Formula; System; Method; Remark; Stretched Ta-Cl bond length in the TS geometry (bond breaking) [angstrom]; Imaginary frequency of the transition state (magnitude, rigid slab) [cm^-1]; q_ads(TS), net Bader charge [e]; Zero-point vibrational energy correction to the forward reaction barrier [eV]
the reaction TaCl5* → TaCl4* + Cl* on Al-terminated Al3Ta(110) precovered with 3.6 CH3CH(CH2)CH3 per nm²; 1.4 nm² cell; rev-vdW-DF2; the layer rearranges into a higher form than its reference, and a lower one may exist; 3.30; 6; -1.99; -0.01